| Crystal | Space group | System | Functional | Remark | Result |
|---|---|---|---|---|---|
| C | Fd-3m | S on C's site next to a vacancy of C, net spin 0 μB at charge 0 and 1 μB at charge -1 | r²SCAN | this method missed its lab check | (0/−) CTL above the VBM 3.03 eV; (0/−) CTL below the CBM 1.33 eV |
| stibnite Sb2S3 | Pnma | H incorporated on the S sublattice, 4c Wyckoff site, 3 Sb neighbors, mean distance 2.75 Å | DD-RSH-CAM | this method missed its lab check | (+/−) CTL above the VBM 1.31 eV; (+/−) CTL below the CBM 0.50 eV |
| freestanding 2H-phase WSe2 monolayer with one Se atom replaced by F under 2% in-plane biaxial compression | - | - | r2SCAN+rVV10 + spin-orbit coupling | such values missed their lab check | (+/0) CTL above the VBM 0.64 eV; (+/0) CTL below the CBM 0.78 eV; charge-state transition energy E(+1/0) on the absolute vacuum scale -4.39 eV; (0/−) CTL above the VBM 1.35 eV; (0/−) CTL below the CBM 0.07 eV; charge-state transition energy E(0/-1) on the absolute vacuum scale -3.67 eV |
| ordered AlSb0.5As0.5 | P-4m2 | O interstitial, alloy with ordered site occupancies | DD-RSH-CAM | not converged with the cell's size; a lower state may be missing; spin-orbit coupling matters here, and is left out; a charge may not be stable; this method missed its lab check | (+/0) CTL above the VBM 0.11 eV; (+/0) CTL below the CBM 1.31 eV |